LDA predicts that a 2D sheet of HfZr<sub>2</sub>S<sub>6</sub> [P-31m] (1L) (remark: doubtful: it includes the strain energy of another functional's geometry) has a formation energy of -1.6 eV per atom. r²SCAN predicts that Pd<sub>2</sub>Te<sub>3</sub> [P-3m1] has a formation energy of -0.3 eV per atom. mBEEF predicts that Ti2NbVPt12 [I4/mmm] (remark: doubtful: the cell isn't fully relaxed) has a formation energy of -0.8 eV per atom. r²SCAN predicts that Ba2AuCu [R3m] has a formation energy of -0.4 eV per atom.